Simulation summary

compound	space group	system	functional	remark	result
unimolecular decomposition of SeCl(NCO)(g) to Se(NCO)(g) and Cl(g)	-	-	B2GP-PLYP-D3(BJ)//ωB97X-D3(BJ)	not checked against measurements	bond dissociation energy at 0 K 2.41 eV
amorphous InGaZnO4 (cooled at 270 K/ps)	-	O atom (neighbours Zn at 1.94 Å (which has 4 O), In at 2.05 Å (5 O), In at 2.06 Å (5 O)), defect-free, quenched sample 2, 1 eV broadening, energy scale calibrated to ZnO's measured peak	r2SCAN with half a core hole	not checked against measurements; a learned potential made the glass	peak cross-section of the O K-edge absorption (1st of 4 peaks) 0.84 Mb; peak cross-section of the O K-edge absorption (2nd of 4 peaks) 0.95 Mb; peak cross-section of the O K-edge absorption (3rd of 4 peaks) 0.56 Mb; peak cross-section of the O K-edge absorption (4th of 4 peaks) 0.52 Mb
bare cobalt(0001)	-	reaction AlMe3 → AlMe2* + Me* (AlMe3 = trimethylaluminium), 0.84 nm² supercell	r2SCAN+rVV10	not checked against measurements	reaction energy (from the separated reactants to the adsorbed products) -1.92 eV
tetragonal SrTiO₃	I4/mcm, no. 140	point defect Al_Ti, charge +1, spin 1, about C1 symmetry, nucleus: O with 2 Ti at 1.96 Å and 2 Sr at 2.62 to 2.71 Å, 2.71 Å from the atom with the most spin, mean of 2 alike	r2SCAN on HSE06 geometries	some of the distortion may be the host's own	quadrupole coupling eQVzz/h of ¹⁷O -1.35 MHz; net spin on the atom (in its Voronoi cell) 0.071 electrons
breaking of the silicon-silicon bond in Si(SiH₃)(OH)F-SiH₃ (a molecular model of silicon) by the OH⁻ ion in water	-	microsolvated by 3 extra waters, 1 mol/L etchant, associative route	r2SCAN-D4/SMD//B3LYP-D4	this method missed its lab check	Gibbs energy barrier at 25 °C (largest rise from the reactants or any minimum reached first) 38.8 kJ/mol; log10 of the Eyring rate per bond in s⁻¹ (25 °C, 1 mol/L of etchant) 6.0
amorphous In-Ga-Zn oxide (In:Ga:Zn = 3:1:2)	-	O atom (bonded to 2 In and 1 Ga; 3.30 Å from the defect) at interstitial H (charge -1; as H on metal; nearest metals In at 1.7 Å, Ga at 1.9 Å, Zn at 2.9 Å, Ga at 3.0 Å and Ga at 3.2 Å)	DFT (r2SCAN)	such values missed their lab check; a learned potential made the glass; usually not the lowest form at this charge	quadrupole coupling C_Q of ¹⁷O 5.64 MHz; field-gradient asymmetry η 0.59
hafnon (HfSiO₄)	-	nearest-neighbor V_O–P_Si pair, lowest-energy structure taken separately for each charge	hybrid DFT (HSE06)	not checked against measurements	change in formation energy at a hydrostatic volume change of -1.5% (charge -3, Fermi level at the valence band top) 175 meV; change in formation energy at a hydrostatic volume change of +1.5% (charge -3, Fermi level at the valence band top) -215 meV; change in formation energy at -2% biaxial strain in the (001) plane (charge -3, Fermi level at the valence band top) 256 meV; change in formation energy at +2% biaxial strain in the (001) plane (charge -3, Fermi level at the valence band top) -512 meV; change in formation energy at -1% strain under uniaxial stress along [100] in the most favourable orientation (charge -3, Fermi level at the valence band top) 53 meV; change in formation energy at +1% strain under uniaxial stress along [100] in the most favourable orientation (charge -3, Fermi level at the valence band top) -142 meV
gaseous WOBr	-	name: bromooxotungsten	binary-encounter-Bethe (BEB) theory on Hartree-Fock orbitals with an ωB97M-V threshold	not checked against measurements; Hartree-Fock's electronic state may differ from DFT's	total electron-impact ionization cross section at 70 eV 9.54 Å²; total electron-impact ionization cross section at 100 eV 9.25 Å²; total electron-impact ionization cross section at 200 eV 7.36 Å²; total electron-impact ionization cross section at 500 eV 4.34 Å²; total electron-impact ionization cross section at 1000 eV 2.64 Å²
PH₃/hydroxylated m-HfO₂(001), bridging OH density 7.6 nm⁻²	-	undissociated, 0.95 molecules/nm²	r2SCAN+rVV10	not checked against measurements	adsorption energy (negative if bound) -0.56 eV
freestanding (001)-oriented film of TiO₂ in the α-PbO₂ structure (Pbcn, 7 cation layers thick)	-	indexing cell: 4.5 × 5.5 × 4.9 Å, adsorbates: none	one-shot HSE06 on r2SCAN+rVV10 orbitals and geometries	not checked against measurements; the k-mesh can miss a band edge	ionisation energy (mean of both faces) 7.95 eV
clean (0001) surface of ruthenium	-	N atom (bonded to 2 H and C, and to Ru of the surface) of intact adsorbed aniline, surface coverage 0.99 nm⁻²	RPBE ΔSCF on r2SCAN+rVV10 geometries	not checked against measurements	core-level N 1s binding-energy shift (relative to N bonded to 2 H and C in gaseous aniline, after adding the adsorbate-free surface's work function) 0.17 eV
the aqueous cleavage of the Ge-Sn bond of Ge(OH)3-SnH3 (a cluster model of GeSn) by F⁻	-	3 further explicit waters, etchant at 1 mol/L, associative path	PBE0-D3(BJ)/SMD//B3LYP-D4	this method missed its lab check	Gibbs energy of the reactant complex relative to the separated reactants (25 °C) 25.8 kJ/mol; Gibbs energy of the first transition state relative to the separated reactants (Ge-F forms, 25 °C) 48.2 kJ/mol; Gibbs energy of the first intermediate relative to the separated reactants (adduct, 25 °C) 41.4 kJ/mol; Gibbs energy of the second transition state relative to the separated reactants (Ge-Sn breaks, 25 °C) 93.0 kJ/mol; Gibbs energy of the second intermediate relative to the separated reactants (with the bond broken and a new group on the center, 25 °C) 86.2 kJ/mol; Gibbs energy of the third transition state relative to the separated reactants (Ge-O forms, 25 °C) 98.8 kJ/mol
In-Ga-Zn oxide (amorphous, 1:1:4 metal atomic ratio)	-	O atom (bonded to 1 In, 1 Ga and 1 Zn; 3.54 Å from the defect) at an O vacancy holding one H (charge -1; as H on metal; the missing O was bonded to 1 Ga and 2 Zn; nearest metals Ga at 1.9 Å, Zn at 2.0 Å, Zn at 2.5 Å, Zn at 3.5 Å and Zn at 3.6 Å)	DFT (r2SCAN)	not checked against measurements; a learned potential made the glass; metals trap two of the electrons, and in HSE06 such forms are almost never as stable as charge +1; includes a lasting rearrangement of the glass; without the cell's charged background, about 0.2 eV higher per unit of positive charge; with the core hole its sign may differ	initial-state O 1s binding-energy shift (relative to its element's mean in the defect-free film) -0.03 eV; initial-state O 1s binding-energy shift (relative to the same atom without the defect) 0.17 eV
non-polar orthorhombic HfO₂ (space group Pbcn) doped with 3.12 cat.% Sr and charge-balanced by oxygen vacancies on 1.56% of oxygen sites	-	on a (001) polar-phase template at -3% epitaxial strain, in its own energetically favored orientation, one Hf₃₁SrO₆₃ quasirandom configuration	DFT (PBEsol)	not checked against measurements	energy relative to the polar Pca21 film 15.3 meV per formula unit
bare molybdenum(110)	-	reaction Mo(NtBu)2(NMe2)2 → Mo(NtBu)2(NMe2)* + NMe2* (Mo(NtBu)2(NMe2)2 = bis(tert-butylimido)bis(dimethylamido)molybdenum) at a full inhibitor layer of (dimethylamino)trimethylsilane (bound by SiMe3(NMe2) → SiC5H14N* + ½ H2; 2.0 per nm²), at a gas pressure of 10 Pa, in a 1.54 nm² simulation cell	transition-state theory on rev-vdW-DF2//r2SCAN+rVV10	not checked against measurements; the inhibitors move aside, over an unknown barrier; with estimated vibrations	log10 of the rate constant of the reaction from the adsorbed state in s⁻¹ (250 °C) -12.3
dissociation of adsorbed CCHCHCHCHC into adsorbed CCHCHCHCC and H on O-precovered Ir(111) (5.8 O atoms per nm²)	-	surface cell area 1.03 nm²	optB88-vdW//rev-vdW-DF2	the same calculation in rev-vdW-DF2 missed its lab check on clean surfaces' barriers; the barrier may be too high, as the path starts above the reactants' lowest state	activation barrier from the adsorbed reactant 1.88 eV; reverse activation barrier from the separately adsorbed products 1.41 eV; energy of the transition state less that on the clean surface, both relative to the gas 1.33 eV
β-Si3N4(0001) with 6.0 OH and 6.0 NH per nm²	-	band of the Si-O stretch of OH bonded to Si (mixed with the antisymmetric Si-N stretch of NH bonded to two Si; motion of the slab's own bonds; 15 modes per cell), 1.5 nm² cell	DFT (PBEsol)	-	mean length of the stretching bonds 1.638 Å
germanium-doped wurtzite Al₀.₇₅Sc₀.₂₅N (12.5% of the cation sites) with 4.17% compensating cation vacancies	-	fully relaxed Al₂₈Sc₁₂Ge₆N₄₈ supercell, one special quasi-random structure	DFT (PBEsol)	not checked against measurements	lattice constant a 3.242 Å; lattice constant c 4.994 Å
antiparallel bilayer of HfSe2 on GaSe midway between AbbA BaC and AbbA CbA stacking	-	stacking sequence read from the bottom up, capital letters denote anions, lattice-matched by strain	rev-vdW-DF2	not checked against measurements; sensitive to the choice of valence shells	energy relative to AbbA BaC stacking 5.71 meV per unit cell; interlayer spacing between the facing atomic planes 3.248 Å
bare TiSi₂ (C54) (001)	-	reaction MoO2Cl2 → MoOCl2* + O* at a full inhibitor layer of ethanol (bound by EtOH → C2H5O* + H*; 5.1 per nm²), at a gas pressure of 10 Pa, in a 1.57 nm² simulation cell	transition-state theory on optB88-vdW//r2SCAN+rVV10	not checked against measurements; from a constrained structure, not a true saddle; the inhibitors move aside, over an unknown barrier; the slab has a lower form; the top may be a constrained point on the way into the layer; with estimated vibrations	log10 of the rate constant of the reaction from the adsorbed state in s⁻¹ (400 °C) 8.7
HF-promoted aqueous Si–F hydrolysis in SiH(SiH₃)₂–F (a model cluster for Si after halogen etching)	-	extra explicit H2O: 3, etchant: 1 mol/L, pathway: direct, no adduct	DLPNO-CCSD(T)/CBS//B3LYP-D4 plus ωB97M-V/SMD solvation	this method missed its lab check	Gibbs energy barrier at 25 °C (largest rise from the reactants or any minimum reached first) 85.7 kJ/mol; log10 of the Eyring rate per bond in s⁻¹ (25 °C, 1 mol/L of etchant) -2.2
Si(100)-(2×1) with one OH and one H coadsorbed on each dimer in a non-alternating arrangement along the row	-	C atom (in C5H9N2, which has no bond to the surface; bonded to 3 H and N; C-N 1.46 Å) of reacted 1,3-dimethylimidazol-2-ylidene (turned into C5H9N2 (with H from the slab, with no bond to the surface)), surface coverage 0.85 nm⁻²	r2SCAN ΔSCF on r2SCAN+rVV10 geometries	not checked against measurements; other products may be lower	core-level C 1s binding-energy shift (relative to C bonded to 3 H and N in gaseous IMe) -0.31 eV; initial-state part of the C 1s shift (relative to C bonded to 3 H and N in gaseous IMe) 1.13 eV; final-state (screening) part of the C 1s shift (relative to C bonded to 3 H and N in gaseous IMe) -1.44 eV
AlN(0001) with NH₂ on three of every four top Al atoms and NH₃ on the fourth, with adsorbed C₂H₄	-	undissociated, 1.00 molecules/nm²	RPBE-D3//r2SCAN+rVV10	not checked against measurements; the slab has an unscreened polarization field	adsorption energy (negative if bound) -0.23 eV
amorphous Al2O3 with 7.2 OH per nm²	-	reaction Mo(C6H6)2 → Mo(C6H6)* + C6H6 at a full inhibitor layer of acetic acid (bound by AcOH + OH* → C2H3O2* + H2O; 5.4 per nm²), 1.11 nm² cell	rev-vdW-DF2//r2SCAN+rVV10	not checked against measurements; a structure isn't fully relaxed; one patch of a glass that a learned potential made; the reference layer relaxed to a lower form; the separated products may be too high; the slab has a lower form	reaction energy (from the separated reactants to the separated products) 3.18 eV